H2O2/Rh(111) with 1.9 EtCp nm⁻² preadsorbed, A = 1.57 nm² by rev-vdW-DF2 → shortest O-Rh distance (adsorbate O, surface Rh) 2.28 Å, longest O-H bond length in the adsorbate 1.00 Å, O–O bond length in the adsorbate 1.50 Å